First-principles data

According to PBE, the (010) surface of PtNiGe2 (Pmc21) (12.1 Å film) has a mean distance to the nearest neighbour of 2.420 Å, a distance between the film's outermost nuclei of 10.69 Å and a shortest distance between two atoms of 2.392 Å.
According to PBEsol, the (100) facet of Pd2GeSi (P21) (9.8 Å film) has a work function of 4.59 eV.
At the PBEsol level, the (100) facet of MgFeF4 (Cmmm) (6.7 Å film) shows an electron affinity of 5.38 eV.
According to optB86b-vdW, AsPTe3 (C2/m) (remark: doubtful: the gap is so narrow that the bands may be inverted) has an electron effective mass of 0.11 electron masses.
According to HSE06+D3(BJ), the (010) facet of LiAsSe2 (Cc) (8.1 Å film) has an ionization energy of 5.72 eV.
At the PBE level, BaSrHfTiO6 (Pmm2) (remark: doubtful) shows a hole mass (harmonic mean over directions) of 1.236 m_e.
At the PBE level, the (111) facet of antifluorite Na2Te (8.4 Å film) shows a calculated smallest direct gap of 2.201 eV.
At the PBE+D3(BJ) level, a sheet of NbOBrI (C2) (1 layer) shows a mean distance to the nearest neighbour of 2.287 Å, a height between the outermost atoms of 4.595 Å, a lattice constant a of 3.887 Å and a lattice constant b of 7.174 Å.
According to LDA, the (110) facet of PbGe (F-43m) (11.4 Å film) (remark: doubtful) has a density of states within about 0.2 eV of the Fermi level of 0.205 states/eV per atom.
According to PBEsol, Cd2ZnSe3 (P3m1) has a lattice constant a of 4.177 Å and a lattice constant c of 20.71 Å.
According to r2SCAN, the point defect As_Se in WNbS2Se2 (P-6m2) (12.5% As) has a density of states within about 0.4 eV of the Fermi level of 0.397 states/eV per atom.
At the PBE level, the (11-20) facet of MnFeSe2 (P-3m1) (7.6 Å film) shows a magnetic moment of 1.70 μB per atom.
According to PBE, a neutral Ge vacancy in GeO2 (Pa-3) (24-atom cell, O-rich) has a formation energy of 5.01 eV.
At the PBEsol level, K4SeTe (R-3m) (remark: doubtful) shows a hole mass (harmonic mean over directions) of 4.419 m_e.
According to PBE+D3(BJ), a two-dimensional crystal of Mo2SeS3 (Cm) (2 layers) has a mean distance to the nearest neighbour of 2.420 Å, a height between the outermost atoms of 9.456 Å and a mean spacing of the layers of 6.165 Å.
According to PET-OMat-S (machine-learned potential), ZnHgS2 (P-4m2) has an energy of mixing from HgS and ZnS in the F-43m structure of 18.79 meV/atom.